Simulation summary

1. the aqueous equilibrium [Ru(C2H7NO)(H2O)4]³⁺ ⇌ [Ru(C2H6NO)(H2O)4]²⁺ + H⁺, ligand, in any protonation state: ethanolamine: r2SCAN-D4/SMD//B3LYP-D4 with 12 explicit outer waters (remark: the same calculation in ωB97M-V/SMD missed its lab check; the method's mean absolute error on like measurements is 2.6 log units) pK_a at 25 °C -3.5
2. aqueous equilibrium [Cu(C3H2O4)(H2O)2]⁻ ⇌ [Cu(C3H2O4)(OH)]²⁻ + H2O + H⁺, ligand, in any protonation state: malonate: PBE0-D3(BJ)/SMD//B3LYP-D4 with 12 explicit outer waters (remark: the same calculation in ωB97M-V/SMD missed its lab check; the method's mean absolute error on like measurements is 2.2 log units) pK_a at 25 °C 8.5
3. formation of [CrO4]²⁻(aq) and H⁺(aq) from [CrO3(OH)]⁻(aq): ωB97M-V/SMD//B3LYP-D4 with no outer waters and a literature proton hydration energy (remark: this method missed its lab check; the method's mean absolute error on like measurements is 4.1 log units) pK_a at 25 °C 10.0, ΔG° of reaction at 25 °C 56.9 kJ mol⁻¹
4. the aqueous equilibrium [Ge(C6H4O2)(OH)2(H2O)] ⇌ [Ge(C6H4O2)(OH)3]⁻ + H⁺, ligand, in any protonation state: catecholate: DLPNO-CCSD(T)/CBS//B3LYP-D4 plus ωB97M-V/SMD solvation with no outer waters and a literature proton hydration energy (remark: the same calculation in ωB97M-V/SMD missed its lab check; the method's mean absolute error on like measurements is 4.4 log units) pK_a at 25 °C 2.3
5. acid dissociation [Sr(H2PO4)(H2O)7]⁺ ⇌ [Sr(HPO4)(H2O)7] + H⁺ in water, ligand, in any protonation state: phosphate: PBE0-D3(BJ)/SMD//B3LYP-D4 with no outer waters and a literature proton hydration energy (remark: the same calculation in ωB97M-V/SMD missed its lab check; the method's mean absolute error on like measurements is 4.1 log units) pK_a at 25 °C 8.4
6. the aqueous equilibrium [AsCl2(OH)] + H2O ⇌ [AsCl2(OH)2]⁻ + H⁺: ωB97M-V/SMD//B3LYP-D4 with no outer waters and a literature proton hydration energy (remark: this method missed its lab check; the method's mean absolute error on like measurements is 4.1 log units) pK_a at 25 °C 0.6, ΔG° of reaction at 25 °C 3.4 kJ mol⁻¹
7. the aqueous equilibrium [WO(OH)(H2O)4]²⁺ ⇌ [WO(OH)2(H2O)3]⁺ + H⁺: PBE0-D3(BJ)/SMD//B3LYP-D4 with no outer waters and a literature proton hydration energy (remark: the same calculation in ωB97M-V/SMD missed its lab check; the method's mean absolute error on like measurements is 4.1 log units) pK_a at 25 °C -6.2
8. aqueous protolytic equilibrium [VO(H2O)5]²⁺ ⇄ [VO(OH)(H2O)4]⁺ + H⁺: r2SCAN-D4/SMD//B3LYP-D4 with 12 explicit outer waters (remark: the same calculation in ωB97M-V/SMD missed its lab check; the method's mean absolute error on like measurements is 2.6 log units; a structure keeps a stray imaginary mode) pK_a at 25 °C 1.0
9. formation of [NiF3(OH)(H2O)2]²⁻(aq) and H⁺(aq) from [NiF3(H2O)3]⁻(aq): LC-ωPBE-D3(BJ)/SMD//B3LYP-D4 with no outer waters and a literature proton hydration energy (remark: the same calculation in ωB97M-V/SMD missed its lab check; the method's mean absolute error on like measurements is 4.1 log units; a species may have a lower form) pK_a at 25 °C 18.2
10. acid ionization [Ti(C2O4)(OH)2(H2O)2](aq) ⇌ H⁺(aq) + [Ti(C2O4)(OH)3(H2O)]⁻(aq), ligand, in any protonation state: oxalate: r2SCAN-D4/SMD//B3LYP-D4 with no outer waters and a literature proton hydration energy (remark: the same calculation in ωB97M-V/SMD missed its lab check; the method's mean absolute error on like measurements is 4.0 log units) pK_a at 25 °C 0.5
11. solution equilibrium C2H5NO2 ⇄ C2H4NO2⁻ + H⁺ (solvent: water), ligand, in any protonation state: glycinate: r2SCAN-D4/SMD//B3LYP-D4 with 12 explicit outer waters (remark: the method's mean absolute error on like measurements is 2.0 log units) pK_a at 25 °C 7.3
12. acid ionization [TaCl2(OH)3(H2O)](aq) ⇌ H⁺(aq) + [TaCl2(OH)4]⁻(aq): PBE0-D3(BJ)/SMD//B3LYP-D4 with no outer waters and a literature proton hydration energy (remark: the same calculation in ωB97M-V/SMD missed its lab check; the method's mean absolute error on like measurements is 4.1 log units) pK_a at 25 °C 1.6
13. aqueous hydrolysis step [GeF3(OH)2]⁻ + H2O → [GeF3(OH)3]²⁻ + H⁺: PBE0-D3(BJ)/SMD//B3LYP-D4 with 12 explicit outer waters (remark: the same calculation in ωB97M-V/SMD missed its lab check; the method's mean absolute error on like measurements is 2.2 log units) pK_a at 25 °C 7.0
14. acid dissociation [Ag(NH3)(H2O)]⁺ ⇌ [Ag(NH3)(OH)] + H⁺ in water: r2SCAN-D4/SMD//B3LYP-D4 with 12 explicit outer waters (remark: the same calculation in ωB97M-V/SMD missed its lab check; the method's mean absolute error on like measurements is 2.6 log units) pK_a at 25 °C 5.0
15. deprotonation of aqueous HSO3⁻ to give SO3²⁻ and H⁺, ligand, in any protonation state: sulfite: ωB97M-V/SMD//B3LYP-D4 with 12 explicit outer waters (remark: the method's mean absolute error on like measurements is 1.1 log units) pK_a at 25 °C 6.5, ΔG° of reaction at 25 °C 37.2 kJ mol⁻¹
16. acid ionization [PO(OH)3](aq) ⇌ H⁺(aq) + [PO2(OH)2]⁻(aq): LC-ωPBE-D3(BJ)/SMD//B3LYP-D4 with no outer waters and a literature proton hydration energy (remark: the same calculation in ωB97M-V/SMD missed its lab check; the method's mean absolute error on like measurements is 4.1 log units) pK_a at 25 °C 1.8
17. acid ionization [WO2(C2H4NO2)(OH)(H2O)](aq) ⇌ H⁺(aq) + [WO2(C2H4NO2)(OH)2]⁻(aq), ligand, in any protonation state: glycinate: PBE0-D3(BJ)/SMD//B3LYP-D4 with 12 explicit outer waters (remark: the same calculation in ωB97M-V/SMD missed its lab check; the method's mean absolute error on like measurements is 2.2 log units) pK_a at 25 °C 1.7
18. formation of [MoO3(C3H2O4)(H2O)]²⁻(aq) and H⁺(aq) from [MoO2(C3H2O4)(OH)(H2O)]⁻(aq), ligand, in any protonation state: malonate: ωB97M-V/SMD//B3LYP-D4 with 12 explicit outer waters plus a DLPNO-CCSD(T) correction found without them (remark: the same calculation in ωB97M-V/SMD missed its lab check; the method's mean absolute error on like measurements is 1.9 log units) pK_a at 25 °C 1.6
19. acid ionization [Te(OH)6](aq) ⇌ H⁺(aq) + [TeO(OH)5]⁻(aq): ωB97M-V/SMD//B3LYP-D4 with 12 explicit outer waters (remark: this method missed its lab check; the method's mean absolute error on like measurements is 1.6 log units) pK_a at 25 °C 6.3, ΔG° of reaction at 25 °C 36.2 kJ mol⁻¹
20. formation of [WO(OH)5]²⁻(aq) and H⁺(aq) from [WO(OH)4(H2O)]⁻(aq): PBE0-D3(BJ)/SMD//B3LYP-D4 with no outer waters and a literature proton hydration energy (remark: the same calculation in ωB97M-V/SMD missed its lab check; the method's mean absolute error on like measurements is 4.1 log units) pK_a at 25 °C 19.0
21. aqueous protolytic equilibrium [Ru(C6H5O2)(H2O)4]²⁺ ⇄ [Ru(C6H4O2)(H2O)4]⁺ + H⁺, ligand, in any protonation state: catecholate: ωB97M-V/C-PCM//B3LYP-D4 with no outer waters and a literature proton hydration energy (remark: the same calculation in ωB97M-V/SMD missed its lab check) pK_a at 25 °C -8.0
22. aqueous equilibrium [CoCl5(H2O)]²⁻ ⇌ [CoCl5(OH)]³⁻ + H⁺: ωB97M-V/SMD//B3LYP-D4 with no outer waters and a literature proton hydration energy (remark: this method missed its lab check; the method's mean absolute error on like measurements is 4.1 log units; a closed shell was kept, though an open one is lower; a species may have a lower form) pK_a at 25 °C 16.1, ΔG° of reaction at 25 °C 91.7 kJ mol⁻¹
23. formation of [TeO2(HO2)(OH)3]²⁻(aq) and H⁺(aq) from [TeO(HO2)(OH)4]⁻(aq), ligand, in any protonation state: peroxide: PBE0-D3(BJ)/SMD//B3LYP-D4 with no outer waters and a literature proton hydration energy (remark: the same calculation in ωB97M-V/SMD missed its lab check; the method's mean absolute error on like measurements is 4.1 log units) pK_a at 25 °C 13.7
24. aqueous hydrolysis step [WO2(C4H4O6)(OH)]⁻ + H2O → [WO2(C4H3O6)(OH)(H2O)]²⁻ + H⁺, ligand, in any protonation state: L-tartrate: PBE0-D3(BJ)/SMD//B3LYP-D4 with 12 explicit outer waters (remark: the same calculation in ωB97M-V/SMD missed its lab check; the method's mean absolute error on like measurements is 2.2 log units) pK_a at 25 °C 2.4